Q: What does LAK on r2SCAN geometries give for an In atom (bonded to 5 O at 2.07 to 2.21 Å) in reduced-density amorphous InGaZnO4 (ρ = 5.24 g cm⁻³) (sample 1, generated by quenching, no defect introduced) (remark: such values missed their lab check, which had only other elements; a learned potential made the glass)?
A: The C_Q(¹¹⁵In) is 273 MHz.